{"formula": "monoclinic WSrN3", "sg": "P2_1/c", "case": "(100) slab", "xc": "r²SCAN", "surface energy [J/m2]": 0.78}
{"formula": "tetragonal ordered Sr0.5Ca0.5O2", "sg": "P4/mmm", "case": "(110) slab", "xc": "r²SCAN", "remark": "perhaps lowered by a distortion", "surface energy [J/m2]": 0.58}
{"formula": "cubic VCsN2", "sg": "Fd-3m", "case": "(110) slab", "xc": "r²SCAN", "surface energy [J/m2]": 1.22}
{"formula": "omeiite (OsAs2)", "case": "(110) slab", "xc": "r²SCAN", "surface energy [J/m2]": 1.67}
{"formula": "tetragonal CoFe8", "sg": "I4/mmm", "case": "(332) slab", "xc": "r²SCAN", "surface energy [J/m2]": 2.68}
{"formula": "monoclinic P", "sg": "C2/m", "case": "(22-1) slab", "xc": "r2SCAN+rVV10", "surface energy [J/m2]": 0.15}
{"formula": "alpha-Pt2Si", "case": "(001) slab", "xc": "r²SCAN", "surface energy [J/m2]": 1.53}
{"formula": "hexagonal GaCo3Nb2", "sg": "P6_3/mmc", "case": "(11-21) slab", "xc": "r²SCAN", "surface energy [J/m2]": 2.57}
{"formula": "monoclinic Ru8Zn2Bi6O27", "sg": "C2", "case": "(11-1) slab", "xc": "r²SCAN", "surface energy [J/m2]": 0.97}
{"formula": "ErMnO3", "sg": "Pnma", "case": "(121) surface", "xc": "r²SCAN", "surface energy [J/m2]": 1.35}
{"formula": "rhombohedral ordered PbSe0.25S0.75", "sg": "R-3m", "case": "(01-15) slab", "xc": "r²SCAN", "remark": "perhaps lowered by a distortion", "surface energy [J/m2]": 0.27}
{"formula": "monoclinic Sn3BaS4", "sg": "Pm", "case": "(110) slab", "xc": "r²SCAN", "surface energy [J/m2]": 0.34}
{"formula": "Ti2Co3Pt3", "sg": "Pmmm", "case": "(112) surface", "xc": "r²SCAN", "surface energy [J/m2]": 2.15}
{"formula": "cubic ZnNi6La12", "sg": "Im-3", "case": "(110) slab, without spin polarization", "xc": "r²SCAN", "surface energy [J/m2]": 0.80}
{"formula": "MoNiSi", "sg": "Pnma", "case": "(012) surface, no spin", "xc": "r²SCAN", "surface energy [J/m2]": 2.48}
{"formula": "tetragonal GaTa5B2", "sg": "I4/mcm", "case": "(112) slab", "xc": "r²SCAN", "surface energy [J/m2]": 3.16}